| Crystal | Case | Theory | Remark | Vertical level above valence band of amorphous InGa3Zn2O8 (charge 0 to +1) [eV] | Relaxation energy after the vertical transition (charge 0 to +1) [eV] | Mass-weighted displacement ΔQ between the charge states (+1/0) [amu^½ Å] |
|---|---|---|---|---|---|---|
| an O vacancy near the interface of amorphous HfO2 on amorphous InGa3Zn2O8 | 0.7 Å into the amorphous InGa3Zn2O8 from interface 2, at a site bonded to 1 Ga + 1 Hf + 1 Zn | HSE06 | one site in one model; a metastable level; the glass itself may hold the carrier; this method missed its lab check; includes rebonding | 1.18 | 1.43 | 6.8 |